{"compound": "wurtz-kesterite ZnAg2SiS4", "method": "r²SCAN", "volume [Å³ per atom]": 21}
{"compound": "Ni2IrCoSi8", "space_group": "R-3m", "method": "GFN1-xTB (tight binding)", "volume [Å³ per atom]": 15}